{"formula": "Al8Mn4Th", "sg": "I4/mmm", "case": "(001) surface plane", "xc": "r2SCAN", "E_vac − E_F [eV]": 3.60}
{"formula": "NZr3", "sg": "Pnma", "case": "(011) surface plane", "xc": "r2SCAN", "E_vac − E_F [eV]": 3.21}
{"formula": "C2Fe2Nb", "sg": "P-3m1", "case": "(101) surface plane", "xc": "r2SCAN", "E_vac − E_F [eV]": 4.09}
{"formula": "FeSc2", "sg": "P-1", "case": "(110) surface plane", "xc": "r2SCAN", "E_vac − E_F [eV]": 3.06}
{"formula": "BiCa2O4", "sg": "Pbam", "case": "(011) surface plane", "xc": "r2SCAN", "E_vac − E_F [eV]": 3.94}
{"formula": "Sc2GeTe", "sg": "R-3m", "case": "(10-17) surface", "xc": "r2SCAN", "E_vac − E_F [eV]": 4.47}
{"formula": "Fe2MnPd", "sg": "Immm", "case": "(100) surface plane", "xc": "r2SCAN", "E_vac − E_F [eV]": 3.88}
{"formula": "titanium monohydride (TiH)", "sg": "Fm-3m", "case": "(110) surface plane", "xc": "r2SCAN", "E_vac − E_F [eV]": 3.23}